Simulation summary

## gaseous MoO2Cl2(thf), name: dichlorodioxo(tetrahydrofuran)molybdenum
ωB97X-D3(BJ) results
length of the shortest bond between central Mo and ligand O: 1.659 Å
maximum centre-to-ligand Mo–O distance: 2.381 Å
Mo–Cl distance (center to ligand): 2.284 Å
angle subtended at Mo by two Cl atoms: 125 degrees
smallest ∠(Cl–Mo–O): 78 degrees
widest Cl–Mo–O angle: 114 degrees